Calculated properties

| Crystal | Space group | Case | Functional | Remark | Result |
|---|---|---|---|---|---|
| an N vacancy near the interface of Si3N4 on Si(111) | - | 4.2 Å into the amorphous Si3N4 from interface 2, at a site bonded to 3 Si, Fermi level at the VBM of Si, against N2 molecules | r²SCAN | one site in one model; includes a wider rearrangement of the stack; not checked against measurements | formation energy (q = +1) 2.18 eV |
| surface-bound HCOO on the (0001) facet of ruthenium | - | 1.02 nm² surface supercell | optB88-vdW//rev-vdW-DF2 | - | integral formation energy per adsorbate at 1.0 nm⁻² coverage, vs. H$_2$O(g), CH$_4$(g) and H$_2$(g) 0.54 eV; integral formation energy per adsorbate at 4.9 nm⁻² coverage, vs. H$_2$O(g), CH$_4$(g) and H$_2$(g) 0.40 eV; integral formation energy per adsorbate at 5.9 nm⁻² coverage, vs. H$_2$O(g), CH$_4$(g) and H$_2$(g) 0.38 eV; integral formation energy per adsorbate at 6.9 nm⁻² coverage, vs. H$_2$O(g), CH$_4$(g) and H$_2$(g) 0.37 eV; integral formation energy per adsorbate at 7.9 nm⁻² coverage, vs. H$_2$O(g), CH$_4$(g) and H$_2$(g) 0.37 eV; integral formation energy per adsorbate at 8.8 nm⁻² coverage, vs. H$_2$O(g), CH$_4$(g) and H$_2$(g) 0.74 eV |
| (0001)-oriented α-Al$_2$O$_3$ with a hydroxylated surface (15.3 bridging OH sites/nm²) | - | band of the antisymmetric Si-C stretch of CH3 bonded to Si (mixed with the rock of CH3 bonded to Si; 2 modes per cell) at the reacting site after the step O-H* + SiMe3Cl → O-SiMe3* + HCl, 1.4 nm² supercell | r²SCAN+rVV10 | not checked against measurements; the product may have lower forms | per-cell infrared absorption intensity for light polarized normal to the surface 0.2 km/mol |
| reaction between an adsorbed hydrogen atom and adsorbed Ti(CH$_3$CH(CH$_2$)CH$_3$)(CH$_3$)Cl$_2$ yielding surface-bound Ti(CH$_3$)Cl$_2$ and CH$_3$CH(CH$_3$)CH$_3$ on the aluminum-terminated Al$_3$Ti(110) surface | - | - | rev-vdW-DF2 | this method missed its lab check | E$_a$ relative to separately adsorbed reactants 0.86 eV |
| Pca2₁ HfO$_2$ | - | at its own relaxed lattice constants | r²SCAN+rVV10 | not checked against measurements | mean optical dielectric constant 4.73 |
| tetragonal Hf$_2$Al | #140 | - | r²SCAN + Boltzmann transport with electron-phonon scattering | this method missed its lab check | ρ$_a$(295 K), phonon-limited 64.6 micro-ohm cm; ρ$_{ph}$ along the c axis at 295 K 29.4 micro-ohm cm; resistivity due to phonon scattering at T = 295 K (1/σ$_{avg}$, with σ averaged over directions) 46.2 micro-ohm cm; EMFP at 295 K (ρλ product / phonon-limited resistivity) 2.88 nm |
| aqueous conversion of [Ru(C7H3NO4)(H2O)3]⁺ (distorted octahedral, doublet, ligand bound by 2 carboxyl O and 1 ring N) to [Ru(C7H4NO4)(OH)(H2O)3]⁺ (octahedral, doublet, ligand bound by 1 carboxyl O and 1 ring N, protonated at carboxyl O) | - | balanced by liquid water; ligand, in any protonation state: dipicolinate | r²SCAN-D4/SMD//B3LYP-D4 with no outer waters | not checked against measurements | standard Gibbs free energy change at 25 °C 26.2 kJ mol⁻¹ |
| the reaction Ti(N(CH3)2)(Cp)* → Ti(Cp)* + N(CH3)2* on Si-terminated TiSi(210) (axes b < c < a) | - | - | optB88-vdW//rev-vdW-DF2 | the same calculation in rev-vdW-DF2 missed its lab check | E$_a$ from the adsorbed reactant 1.06 eV |
| Si4O5N2 on Si(001) | - | Si atom (bonded to 3 Si at 2.35 to 2.45 Å; 2.4 Å from the defect's centre; 3.3 Å into the Si from the interface) at a Si vacancy (charge -1; spin moment 1 μB; 1.8 Å into the Si from the interface) in a stack | r²SCAN ΔSCF on HSE06 geometries | atoms' shifts narrowly missed their lab check; one small model of the interface; the mean of any spin-split line; the frozen core made Si's shifts 12% too large in test molecules | Si 2p core-level shift relative to the mean binding energy inside defect-free Si -0.88 eV |
| wurtzite AlN | - | arsenic incorporated on the nitrogen sublattice (AsN), in the q = 0 charge state | r²SCAN | - | q$_{Bader}$(Al) averaged over 3 atoms 2.2 Å from the defect center 2.34 e; atoms-in-molecules (AIM) charge of one aluminum atom 2.3 Å from the defect's center 2.36 e; atoms-in-molecules (AIM) charge of one aluminum atom 3.1 Å from the defect's center 2.40 e; q$_{Bader}$(N) averaged over 10 atoms 3.2 Å from the defect center -2.40 e; atoms-in-molecules (AIM) charge of one nitrogen atom 4.9 Å from the defect's center -2.41 e |
| adsorbed CH$_3$ on Si-terminated C54-TiSi$_2$(111) | - | - | optB88-vdW//rev-vdW-DF2 | the same calculation in rev-vdW-DF2 missed its lab check on binding energies | ΔG$_{ads}$ (harmonic approximation, 200 °C, 10 Pa) -0.86 eV; ΔG$_{ads}$ (harmonic approximation, 300 °C, 10 Pa) -0.62 eV; ΔG$_{ads}$ (harmonic approximation, 400 °C, 10 Pa) -0.38 eV |
| monoclinic (P21/c) Hf0.5Zr0.5O2 with La on 6.25% of the cation sites, compensating vacancies on 1.56% of the O sites and uncompensated vacancies on 3.12% of the O sites | - | stress-free, one quasi-random Hf15Zr15La2O61 cell | r²SCAN+rVV10 | - | average dynamical charge of La, Born (transverse) 4.04 e; average dynamical charge of Hf, Born (transverse) 5.16 e; average dynamical charge of Zr, Born (transverse) 5.08 e; average dynamical charge of O, Born (transverse) -2.65 e |
| the aqueous cleavage of the Si-Ge bond of Si(GeH3)(OH)2-GeH3 (a cluster model of SiGe) by HF with HCl | - | 3 further explicit waters, etchant at 1 mol/L, its parts already together, associative path | B3LYP-D4/C-PCM | this method missed its lab check; ωB97M-V's barriers for Ge and SiGe are far above those from measured etch rates | G(top) − G(bottom) at 25 °C for the two points that set the ωB97M-V barrier 78.1 kJ mol⁻¹ |
| amorphous InGaZnO$_4$ surface at a coverage of 6.9 OH per nm² | - | surface In atom (bonded to 4 O, and to Cl of the adsorbate; 1.4 Å below the adsorbate-free surface's top heavy atom) beside intact adsorbed InCl3, θ = 0.86 nm⁻² | HSE06 ΔSCF on r²SCAN+rVV10 geometries | its lab check passed, but had no case like this; one small patch, and a learned potential made the glass; the surface is metastable, as it has a lower form; partly dissociated, with a bond stretched by over 18%; its calibration, in a metal, may not carry over; a bond of the surface opens | binding energy E$_b$ of the indium 3d5/2 level with respect to the vacuum level of the surface without adsorbates (calibrated to one measured line) 449.86 eV |
| aqueous cleavage of the Hf-O bond of Hf(OH)3-OZr(OH)3 (a cluster model of doped or mixed HfO2) by H3PO4 | - | 3 added explicit waters, c(etchant) = 1 mol/L, via initial addition of the new group to the metal | r²SCAN-D4/SMD//B3LYP-D4 | this method missed its lab check; rough, as its top isn't a saddle; B3LYP-D4 and ωB97M-V disagree, so the saddle may be misplaced; the metal has fewer neighbors than in many solids, so may react far more easily than its film; the metal may hold too few waters; ωB97M-V's barriers on metals are below measured ones; forms with a further bridge, which can be much lower, were left out | Gibbs free energy of activation ΔG‡ at 25 °C for the greatest climb from the reactants or any previously reached minimum (whether or not on the path) 80.2 kJ mol⁻¹; log10(k$_{Eyring}$/s⁻¹) per bond at 25 °C with 1 mol/L etchant -1.3 |
| gaseous fluorotrimethylsilane (SiMe3F) | - | C atom (bonded to 3 H and Si; one of 3 alike), isolated molecule | PBEsol ΔSCF on r²SCAN+rVV10 geometries | - | C 1s binding energy (referenced to the vacuum level, calibrated to one measured line) 290.19 eV; ΔBE(C 1s) vs. gas-phase CH$_4$ (reference C bonded to 4 H) -0.65 eV |
| tetragonal LaNi$_2$Sn$_2$ | #139 | DFT-r2SCAN optimised crystal structure | PBEsol + Boltzmann transport with a constant mean free path | the same calculation in r2SCAN missed its lab check | 1/(e·abs(mean R$_H$)) at 295 K 3.99 ×10²² cm⁻³; Hall mobility per nm of mean free path at 295 K 1.29 cm² V⁻¹ s⁻¹ |
| the gas-phase ion-pair formation e⁻ + InH2(NEt2) → InH(NEt2)⁺ + H⁻ + e⁻ | - | - | ωB97M-V//ωB97X-D3(BJ) | not checked against measurements | thermochemical threshold at 0 K 8.28 eV |
| β-Si3N4(0001) with 6.0 NH2 and 6.0 NH per nm² | - | band of the symmetric N-H stretch of weakly hydrogen-bonded NH2 bonded to Si (one mode per cell) at the reacting site before the step N-H* + SiH2I2 → N-SiH2I* + HI, 1.5 nm² cell | r²SCAN+rVV10 | not checked against measurements | per-cell infrared absorption intensity for light polarized normal to the surface 0.0 km/mol |
| interstitial O near the a-SiO$_2$/a-InGaZnO$_4$ interface | - | 6.2 Å into the amorphous InGaZnO4 from interface 2, bonded to 1 In + 1 O + 1 Zn at charge +2, bonded to 2 Ga + 1 In + 1 Zn at charge -2, Fermi level at the VBM of amorphous InGaZnO4, against O2 molecules | r²SCAN | one site in one model; not converged with the cell's size; an unsure charge correction; not checked against measurements | formation energy (q = +2) 0.43 eV |
| B in place of one Cu atom 2.5 Å below the Cu(110) surface | - | - | rev-vdW-DF2 | this method missed its lab check on pure metals | formation energy of substitutional B at the Cu site relative to BH$_3$(g) − 3/2 H$_2$(g) and Cu(s) 0.62 eV |
| defect-free O site near the all-amorphous interface of HfO$_2$ on InGaZnO$_4$ | - | 0.7 Å into the amorphous HfO2 from interface 2, total charge +1, reaction: O-H → H on another O, sought towards the channel's middle | HISS + transition-state theory with a kT/h prefactor | one path at one site in one model; not checked against measurements | log10 k_−1 (k_−1 in s⁻¹, reverse step, ZPE-corrected) at 125 °C 5.5; log10 k_−1 (k_−1 in s⁻¹, reverse step, ZPE-corrected) at 400 °C 8.8 |
| α-cristobalite SiO$_2$(101) with a single-silanol density of 4.9 nm⁻² | - | band of the symmetric Ga-C stretch of CH3 bonded to Ga (mixed with the motion of the slab's own bonds; 2 modes per cell) at the reacting site after the step O-H* + GaMe3 → O-GaMe2* + CH4, 1.6 nm² supercell | rev-vdW-DF2 | such values missed their lab check in r2SCAN+rVV10; the product may have lower forms; less sure, as it couples to atoms that were held | ω$_{harm}$ (intensity-weighted mean) 545 cm^-1 |
| gas-phase dissociative ionization e⁻ + InMe(hfac) → In(hfac)⁺ + CH3 + 2 e⁻ | - | hfac: hexafluoroacetylacetonato | ωB97M-V//ωB97X-D3(BJ) | not checked against measurements | thermochemical threshold at 0 K 9.58 eV |
| wz-AlN:Li,Ta with 8.33% Li and 8.33% Ta as percentages of all cation sites | - | fully relaxed, single Al$_{40}$Li$_4$Ta$_4$N$_{48}$ SQS | GGA-PBEsol | not checked against measurements | lattice parameter a 3.173 angstrom; unit-cell edge c 4.947 angstrom |
| orthorhombic Pca2_1 ZrO$_2$:Al (6.25% of cation sites) with compensating vacancies on 1.56% and additional uncompensated vacancies on 3.12% of the O sites | - | no applied stress, random alloy modelled by one Zr$_{30}$Al$_2$O$_{61}$ SQS, single-domain, axis convention: 1 the longest axis, 3 parallel to P on the fluorite-referenced branch | LDA | not checked against measurements | elastic tensor component C$_{44}$ 73 GPa; elastic tensor component C$_{55}$ 64 GPa; elastic tensor component C$_{66}$ 105 GPa |
| Zr-substituted polar orthorhombic HfO$_2$ (75% of cation sites) with plane-by-plane dopant filling of adjacent cation planes normal to the Pca2_1 c axis | - | zero external stress, Zr$_{24}$Hf$_8$O$_{64}$ periodic cell, one domain, index 1 for the long axis and 3 for the polar axis, pointing along P relative to fluorite | LDA | not checked against measurements | elastic tensor component C$_{11}$ 412 GPa; elastic tensor component C$_{22}$ 401 GPa; elastic tensor component C$_{33}$ 381 GPa; elastic tensor component C$_{23}$ 135 GPa; elastic tensor component C$_{13}$ 131 GPa; elastic tensor component C$_{12}$ 169 GPa |
| clean Ge(100)-p(2×2) surface with asymmetric dimers | - | surface Ge atom (bonded to 3 Ge, and to Mo of the adsorbate; 0.5 Å below the adsorbate-free surface's top heavy atom; one of 2 alike) beside reacted Mo(CO)6 (split into C5MoO5 (on Ge) and CO (on Ge)), θ = 0.78 nm⁻² | PBEsol ΔSCF on r²SCAN+rVV10 geometries | its lab check passed, but had no case like this; a 3p hole stands in for the 3d one; other products may be lower | binding energy E$_b$ of the germanium 3d5/2 level with respect to the vacuum level of the surface without adsorbates (calibrated to one measured line) 33.64 eV; Ge 3d5/2 binding energy shift relative to the substrate peak -0.19 eV |
| dimer-reconstructed Si(100)-(2×1) surface with each dimer atom capped by one Cl | - | etch step (*Ge)(*Si)SiCl2 + Cl2(g) → (*Si)SiCl3 + *GeCl (Cl2 breaking the Si-Ge back bond; once the site has reacted with 1 Cl2; Ge in place of one of the site's Si neighbours), surface unit cell of 1.18 nm² | transition-state theory on ωB97M-V//r²SCAN+rVV10 with a CCSD(T) cluster correction | r2SCAN+rVV10 missed its lab check on barriers; a lower path may exist; includes the strain of a crowded layer | log10 of the reaction rate per free site (s⁻¹) from the gas at 1 Torr and 25 °C -5.1; log10 of the reaction rate per free site (s⁻¹) from the gas at 1 Torr and 250 °C -1.9; log10 of the reaction rate per free site (s⁻¹) from the gas at 1 Torr and 600 °C 0.0; log10 of the rate constant (s⁻¹) from the adsorbed state at 25 °C 1.0; log10 of the rate constant (s⁻¹) from the adsorbed state at 250 °C 5.5 |
| wurtzite BeO | - | oxygen vacancy defect (VO), charge 0, atom: O with 4 Be at 1.64 to 1.66 Å, 2.7 Å from the defect | HSE06 ΔSCF on r²SCAN geometries | such values missed their lab check | E$_B$(O 1s) − E$_B$(O 1s, perfect crystal) -0.07 eV |
| gaseous antimony trihydride (SbH3) | - | Sb atom (bonded to 3 H), isolated molecule | r²SCAN+rVV10 | - | Sb–H bond length 1.71 angstrom |
| gas-phase ion-pair formation e⁻ + PHEt → PH⁻ + C2H5⁺ + e⁻ | - | - | ωB97M-V//ωB97X-D3(BJ) | not checked against measurements | thermochemical threshold at 0 K 9.77 eV |